Computed values

CdSr$_{2}$As$_{2}$(100) slab (space group Cmc2$_{1}$, orthorhombic), slab thickness = 4.4 Å / PBEsol / ionization potential: 3.12 eV
CaHOF(100) slab (space group Pmn2$_{1}$, orthorhombic), slab thickness = 10.6 Å / LDA / electron affinity (EA): 1.70 eV
boron monoselenide (space group R$\bar{3}$m, rhombohedral), atomically thin sheet, 2 layers thick / rev-vdW-DF2 / ionization potential: 5.48 eV
Ga$_{4}$In$_{3}$PAs$_{6}$ (space group R3m, rhombohedral), Ga$_{\mathrm{In}}^{0}$ center (site 1 of 3), 42 atoms/cell / r2SCAN / average outward breathing displacement of the defect's nearest neighbours: -0.141 Å / maximum host-atom displacement Δr$_{max}$: 0.156 Å
Fe$_{2}$NbTaB$_{2}$ (space group Amm2, orthorhombic), V$_{\mathrm{Ta}}^{0}$ center, 30 atoms/cell / r2SCAN / density of states N(E) averaged over approximately E$_{F}$ ± 0.4 eV: 0.409 states/eV per atom / electron spin polarization in an energy window around E$_{F}$: -20.54 % / net μ$_{spin}$ per cell: 22.93 μB / largest atomic spin magnetic moment: 2.774 μB
Sn$_{3}$Nb$_{2}$S$_{7}$Se$_{3}$ (space group Cm, monoclinic), atomically thin sheet, thickness 1 layer / HISS (remark: doubtful: this k-mesh is coarse for a metal) / electron affinity (EA): 5.44 eV
chalcopyrite silver indium selenide, As$_{\mathrm{Se}}$ center, substitution level 1/20 / r2SCAN / lattice constant a: 6.153 Å / c lattice constant: 11.84 Å / average distance from the impurity site to the 4 nearest atoms: 2.580 Å / relative variation of the volume per atom: -0.217 %
Zn$_{2}$SnCdTe$_{4}$ (space group C2/m, monoclinic) / HSE06 / density of states N(E) averaged over approximately E$_{F}$ ± 0.2 eV: 0.118 states/eV per atom
IrScBaO$_{6}$(11$\bar{2}$0) slab (space group P312, trigonal), slab thickness = 10.6 Å / r2SCAN / magnetic moment: 0.11 μ_B/atom
PdTi$_{2}$ZrO (space group I4/mcm, tetragonal), Zr$_{\mathrm{Ti}}^{0}$ center, 30 atoms/cell / SCAN+rVV10 / density of states N(E) averaged over approximately E$_{F}$ ± 0.4 eV: 0.741 states/eV per atom
YRuGa5 (space group P4/mmm), Fe substituting for Ru, 1 in 4 / optB88-vdW / density of states N(E) averaged over approximately E$_{F}$ ± 0.4 eV: 0.365 states/eV per atom
VSe$_{2}$H (space group R3m, rhombohedral) / vdW-DF3-opt1 / calculated lowest direct bandgap: 1.596 eV